DFT results

CaMn6GaGe5 (P-6m2), (10-10) surface
functional: r²SCAN
surface formation energy: 1.1 J/m²